PET-OMat-S (machine-learned potential) gives AlGa2N4Sc [R3m] a polycrystalline shear modulus in the Voigt-Reuss-Hill approximation of 128.9 GPa, a Hill Young's modulus E_H of 321.5 GPa, a C11 of 428.5 GPa, a C12 of 127.3 GPa, a C13 of 83.76 GPa and a C33 of 463.3 GPa.